Calculated properties

According to GGA-PBEsol, Co4SiGe in Pmn21 has a near-Fermi-level density of states (DOS, window half-width ≈ 0.4 eV) of 1.073 states/eV per atom, a degree of spin polarisation around E_F of -7.88 %, a largest atomic spin magnetic moment of 0.380 Bohr magnetons and a mixing enthalpy with respect to Pnma Co2Si and Pnma Co2Ge of 8.989 meV/atom.

At the BEEF-vdW level, a Sn substitutional on Cu (Sn(Cu)) (site 3 of 3) in eta2-CuAl in #12 (1 in 15) shows a near-Fermi-level density of states (DOS, window half-width ≈ 0.4 eV) of 0.257 states/eV per atom.

According to r2SCAN meta-GGA, a neutral Te antisite on the Ag site (Te(Ag)) (6-fold site) in Ag3Pt3Te8 in #166 (28-atom cell) has a near-Fermi-level density of states (DOS, window half-width ≈ 0.4 eV) of 0.438 states/eV per atom.

At the HSE06 hybrid DFT level, P substituting for S (site 2 of 6) in Mo3SnS6Se2 in P3m1 (1 in 18) shows a near-Fermi-level density of states (DOS, window half-width ≈ 0.4 eV) of 0.082 states/eV per atom.

At the HSE06 hybrid DFT level, a Zn substitutional on Ge (Zn(Ge)) (4-fold site) in GaNi4Sc2Ge3 in #115 (1 in 12) shows a near-Fermi-level density of states (DOS, window half-width ≈ 0.4 eV) of 0.487 states/eV per atom.

At the HISS level, a neutral O monovacancy (V(O)) (next to 2 Ti) in Ti3TaSr4O12 in #229 (40-atom cell) shows a near-Fermi-level density of states (DOS, window half-width ≈ 0.4 eV) of 0.177 states/eV per atom.

According to DFT-LDA, a neutral Sc antisite on the La site (Sc(La)) in Ni4ScLa in #216 (24-atom cell) has a near-Fermi-level density of states (DOS, window half-width ≈ 0.4 eV) of 0.768 states/eV per atom.

At the r2SCAN+D3(BJ)-ATM level, a Sb substitutional on Se (Sb(Se)) (site 4 of 8) in Mo2TiWSe8 in #8 (1 in 16) shows a near-Fermi-level density of states (DOS, window half-width ≈ 0.4 eV) of 0.314 states/eV per atom.

At the WC level, Mo2Ta2W5 in #71 shows a near-Fermi-level density of states (DOS, window half-width ≈ 0.4 eV) of 0.406 states/eV per atom.

At the HSE06 hybrid DFT level, Ge substituting for Ga in La6AuGa in C2/m (1 in 4) shows a near-Fermi-level density of states (DOS, window half-width ≈ 0.4 eV) of 0.779 states/eV per atom.

At the GGA-PBEsol level, a neutral Sc antisite on the S site (Sc(S)) in ZrScS in #129 (24-atom cell) shows a near-Fermi-level density of states (DOS, window half-width ≈ 0.4 eV) of 0.836 states/eV per atom.

At the rMS-RPBEl level, Mn2Fe2Co in I4/mmm shows a near-Fermi-level density of states (DOS, window half-width ≈ 0.4 eV) of 0.869 states/eV per atom, a degree of spin polarisation around E_F of 32.99 % and a largest atomic spin magnetic moment of 2.689 Bohr magnetons.

According to r2SCAN meta-GGA, a neutral Sn monovacancy (V(Sn)) (site 1 of 2) in Sn4InAg15 in #123 (40-atom cell) (remark: doubtful) has a near-Fermi-level density of states (DOS, window half-width ≈ 0.4 eV) of 0.311 states/eV per atom.

According to HSE06 hybrid DFT, Al6AgSr in #123 has a near-Fermi-level density of states (DOS, window half-width ≈ 0.4 eV) of 0.238 states/eV per atom.

At the HSEsol level, a neutral Al monovacancy (V(Al)) (14-fold site) in Al5Ni4Ru in #83 (30-atom cell) shows a near-Fermi-level density of states (DOS, window half-width ≈ 0.4 eV) of 0.350 states/eV per atom.

According to r2SCAN+D3(BJ)+SOC, a B substitutional on S (B(S)) (6-fold site) in Nb3S4 in #176 (1 in 16) has a near-Fermi-level density of states (DOS, window half-width ≈ 0.4 eV) of 0.397 states/eV per atom.

At the r2SCAN meta-GGA level, neutral interstitial Li (Li(i)) in Os2Ba6N6O in #148 (30-atom cell) shows a near-Fermi-level density of states (DOS, window half-width ≈ 0.4 eV) of 0.263 states/eV per atom, a degree of spin polarisation around E_F of 31.12 %, a total magnetic moment per cell of 3 Bohr magnetons and a largest atomic spin magnetic moment of 0.603 Bohr magnetons.

At the HSE06 hybrid DFT level, WNbTa2S8 in #156 shows a near-Fermi-level density of states (DOS, window half-width ≈ 0.4 eV) of 0.439 states/eV per atom.

At the GGA-PBEsol level, CuIr3Hf4 in #139 shows a near-Fermi-level density of states (DOS, window half-width ≈ 0.4 eV) of 0.601 states/eV per atom, a VRH shear modulus G of 44.49 GPa, a Hill-averaged Young's modulus of 123.5 GPa, an elastic constant C11 of 283.2 GPa, an elastic constant C12 of 135.9 GPa and an elastic constant C13 of 168.4 GPa.

At the DFT-LDA level, α-SnO in P4/nmm shows a near-Fermi-level density of states (DOS, window half-width ≈ 0.4 eV) of 0.053 states/eV per atom.

According to r2SCAN+D4, InAg2La5 in #140 has a near-Fermi-level density of states (DOS, window half-width ≈ 0.4 eV) of 1.204 states/eV per atom.

At the HISS level, D019 SnTi3 in #194 shows a near-Fermi-level density of states (DOS, window half-width ≈ 0.4 eV) of 0.731 states/eV per atom.

At the HSE06 hybrid DFT level, an Al substitutional on Mo (Al(Mo)) in A15 SnMo3 (1 in 24) shows a near-Fermi-level density of states (DOS, window half-width ≈ 0.4 eV) of 0.441 states/eV per atom.

According to GGA-PBEsol, the neutral Ca self-interstitial (Ca(i)) in FeCaB in #129 (24-atom cell) has a near-Fermi-level density of states (DOS, window half-width ≈ 0.4 eV) of 0.751 states/eV per atom, a degree of spin polarisation around E_F of -27.71 %, a total magnetic moment per cell of 5.15 Bohr magnetons and a largest atomic spin magnetic moment of 0.721 Bohr magnetons.

According to SG4, a Ni substitutional on Al (Ni(Al)) (3-fold site) in Al3Rh in #194 (1 in 24) has a near-Fermi-level density of states (DOS, window half-width ≈ 0.4 eV) of 0.228 states/eV per atom.

According to GGA-PBEsol, a Zn substitutional on Ga (Zn(Ga)) in L12 Ga3Sc (1 in 24) has a near-Fermi-level density of states (DOS, window half-width ≈ 0.4 eV) of 0.339 states/eV per atom.

At the GGA-PBEsol level, Hf5YN6 in #12 shows a near-Fermi-level density of states (DOS, window half-width ≈ 0.4 eV) of 0.299 states/eV per atom.

At the r2SCAN meta-GGA level, a Ru substitutional on Fe (Ru(Fe)) (13-fold site) in SnCo2Fe4Si in #115 (1 in 16) shows a near-Fermi-level density of states (DOS, window half-width ≈ 0.4 eV) of 0.601 states/eV per atom, a degree of spin polarisation around E_F of -34.17 %, a total magnetic moment per cell of 46.89 Bohr magnetons and a largest atomic spin magnetic moment of 3.018 Bohr magnetons.

According to HSE06 hybrid DFT, a neutral Sr vacancy in SrY2Al9 in R-3m (48-atom cell) has a near-Fermi-level density of states (DOS, window half-width ≈ 0.4 eV) of 0.364 states/eV per atom.

According to MGGAC, hcp Al has a near-Fermi-level density of states (DOS, window half-width ≈ 0.4 eV) of 0.366 states/eV per atom.

According to r2SCAN meta-GGA, a neutral Pt monovacancy (V(Pt)) (10-fold site) in AlPtHf in #190 (36-atom cell) has a near-Fermi-level density of states (DOS, window half-width ≈ 0.4 eV) of 0.393 states/eV per atom.

According to GGA-PBEsol, Cu2WNbTi2 in #99 has a near-Fermi-level density of states (DOS, window half-width ≈ 0.4 eV) of 0.748 states/eV per atom and a mixing enthalpy with respect to P4/nmm TiWCu and P4/nmm TiNbCu of 4.014 meV/atom.